Q: What does r2SCAN+rVV10 give for an Ag2HgGeTe3S(010) slab (space group Cm) (top layer Te, then Ag, from the bulk band edges)?
A: The ionisation energy is 5.45 eV.

Q: What does DFT-r2SCAN give for the (01-18) surface plane of strontium silver fluoride (Sr4AgF10) (space group R-3m) (top layer F, then F and Sr, from the bulk band edges)?
A: The ionisation energy is 5.99 eV.

Q: What does r2SCAN+rVV10 give for the (100) surface of orthorhombic GeS2 (space group Fdd2) (ending in half a plane of Ge over S, from the bulk band edges)?
A: The ionisation energy is 6.77 eV.

Task: estimate the DFT-HSE06 result for a TeO2(110) slab (space group Pmc21) (top layer O, then TeO, from the bulk band edges).
Answer: ionisation energy 7.77 eV

Q: What does DFT-HSE06 give for a BaMoOF4(001) slab (space group Pbcm) (top layer O, then F, from the bulk band edges)?
A: The ionisation energy is 6.13 eV.

Q: What does DFT-HSE06 give for a C12H8Ca2O6(011) slab (space group P21/c) (top layer HO (out of CHO), then H (out of CH), Ca, O, HO, H and O, from the bulk band edges)?
A: The ionisation energy is 6.18 eV.

Task: estimate the r2SCAN+rVV10 result for the (101) surface of BaLaCuSe3 (space group Pnma) (ending in Cu over half a plane of Se and Se, from the bulk band edges).
Answer: ionisation energy 5.42 eV

Task: estimate the DFT-HSE06 result for the (001) surface plane of magnesium cadmium zinc oxide (Mg30CdZnO32) (space group P4/mmm) (top layer Mg8O7, then O, from the bulk band edges).
Answer: ionisation energy 5.45 eV

Q: What does DFT-HSE06 give for an ordered AlAs0.5P0.5(110) slab (space group I-42d) (top layer Al2AsP, then Al2AsP, from the bulk band edges)?
A: The ionisation energy is 5.99 eV.

Task: estimate the DFT-HSE06 result for the (001) surface plane of gudmundite (FeSbS) (top layer Sb, then S, from the bulk band edges).
Answer: ionisation energy 4.98 eV

Task: estimate the DFT-r2SCAN result for the (10-10) surface plane of lanthanum manganese gallium sulfide (La3MnGaS7) (space group P63) (top layer half a layer of Mn, then S, from the bulk band edges).
Answer: ionisation energy 4.87 eV

Q: What does DFT-HSE06 give for the (11-22) surface of SrCoRuO6 (space group P312) (ending in O over 2 O, from the bulk band edges)?
A: The ionisation energy is 7.06 eV.